Calculated properties

When RhAsSe (space group P213, #198) is calculated with r2SCAN meta-GGA, the EFG V_zz (Rh) is -4.50 ×10²¹ V/m², the quadrupole asymmetry parameter for rhodium is 0.00, the EFG V_zz (As) is 23.7 ×10²¹ V/m², the quadrupole asymmetry parameter for arsenic is 0.00, the magnitude of the As quadrupole coupling constant is 178 MHz and the highest zero-field quadrupole resonance frequency of the As nuclei is 89.2 MHz.
We ran r2SCAN meta-GGA on Sc4Ir5In (space group P4/mmm) and found that its EFG V_zz (In) is -3.71 ×10²¹ V/m², its quadrupole asymmetry parameter for indium is 0.00, its magnitude of the In quadrupole coupling constant is 69.3 MHz and its highest zero-field quadrupole resonance frequency of the In nuclei is 11.5 MHz.
We ran r2SCAN+rVV10 on C11H22INO2 (space group P21, #4) and found that its EFG V_zz (N) is -0.30 ×10²¹ V/m², its quadrupole asymmetry parameter for nitrogen is 0.70, its magnitude of the N quadrupole coupling constant is 0.149 MHz, its highest zero-field quadrupole resonance frequency of the N nuclei is 0.138 MHz, its EFG V_zz (I) is -7.39 ×10²¹ V/m² and its quadrupole asymmetry parameter for iodine is 0.46.
When Sc3CuAl3Sn2 (space group P-62m) is calculated with r2SCAN meta-GGA, the EFG V_zz (Sn) is -10.5 ×10²¹ V/m² and the quadrupole asymmetry parameter for tin is 0.00.
When K2PdF4 (space group C2/m) is calculated with r2SCAN meta-GGA, the EFG V_zz (K) is -0.63 ×10²¹ V/m², the quadrupole asymmetry parameter for potassium is 0.87, the magnitude of the K quadrupole coupling constant is 0.915 MHz, the highest zero-field quadrupole resonance frequency of the K nuclei is 0.512 MHz, the EFG V_zz (F) is 14.5 ×10²¹ V/m² and the quadrupole asymmetry parameter for fluorine is 0.06.
We ran r2SCAN+U on Cr2SnV3(PO4)6 (space group P1) and found that its EFG V_zz (Sn) is -4.36 ×10²¹ V/m² and its quadrupole asymmetry parameter for tin is 0.59.
We ran r2SCAN meta-GGA on RhMgAc2O6 (space group P21/c, #14) and found that its EFG V_zz (Ac) is -11.4 ×10²¹ V/m² and its quadrupole asymmetry parameter for actinium is 0.56.
When MnFr2F6 (space group Fm-3m, #225) is calculated with r2SCAN+U, the EFG V_zz (Fr) is 0.00 ×10²¹ V/m², the EFG V_zz (Mn) is 0.00 ×10²¹ V/m², the EFG V_zz (F) is 13.0 ×10²¹ V/m² and the quadrupole asymmetry parameter for fluorine is 0.00.